Simulation summary

Compound; Space group; Functional; Maximum phonon wavenumber [cm⁻¹]; Frequency of the highest longitudinal optical (LO) mode at the Γ point [cm⁻¹]
Ag(AsF6)F; Imma; r2SCAN; 770; 770